Simulation summary

1. Ba<sub>4</sub>Pd<sub>3</sub>NbO<sub>12</sub> (R-3m, no. 166): HSE06 hybrid DFT calculated electronic band gap 0.37 eV
2. HgZn2O3 (Fdd2): r2SCAN meta-GGA rms displacement of Hg along the a axis at 298 K 0.135 Å, rms vibrational amplitude of Hg in the b direction at 298 K 0.135 Å, root mean square atomic displacement (Hg, ∥ c, 298 K) 0.160 Å, rms displacement of Zn along the a axis at 298 K 0.106 Å, rms vibrational amplitude of Zn in the b direction at 298 K 0.102 Å, root mean square atomic displacement (Zn, ∥ c, 298 K) 0.103 Å
3. Cu<sub>3</sub>MgFe<sub>2</sub>O<sub>8</sub> (R-3m, no. 166): r2SCAN meta-GGA magnon stiffness constant D 784 meV Å², exchange stiffness constant A<sub>ex</sub> 11 pJ/m
4. AlVMoO<sub>7</sub> (Pnma, no. 62), holes in the valence band: HSE06 with spin–orbit coupling maximum S²σ/τ at 600 K 13 ×10¹⁰ W/(m K² s), maximum S²σ/τ at 900 K 16 ×10¹⁰ W/(m K² s)
5. Zn<sub>3</sub>InAlO<sub>6</sub> (R3m, no. 160): r2SCAN with spin–orbit coupling n<sub>i</sub>(900 K) 7.8e+14 cm⁻³
6. AgMnO<sub>4</sub> (silver permanganate) (P2<sub>1</sub>/c, no. 14): HSE06 with spin–orbit coupling intrinsic Seebeck coefficient at 600 K 271 μV/K
7. Bi<sub>2</sub>O<sub>2</sub>Te(101) on AlP(110): r2SCAN+rVV10 with HSE06 band edges E<sub>c</sub>(Bi<sub>2</sub>O<sub>2</sub>Te) - E<sub>c</sub>(AlP) -1.48 eV
8. Ag<sub>2</sub>InGaTe<sub>2</sub>Se<sub>2</sub> (C2, no. 5): r2SCAN+rVV10 rms displacement of Ga along the a axis at 298 K 0.126 Å, rms vibrational amplitude of Ga in the b direction at 298 K 0.121 Å, root mean square atomic displacement (Ga, ∥ c, 298 K) 0.128 Å, rms displacement of Te along the a axis at 298 K 0.132 Å, rms vibrational amplitude of Te in the b direction at 298 K 0.140 Å, root mean square atomic displacement (Te, ∥ c, 298 K) 0.127 Å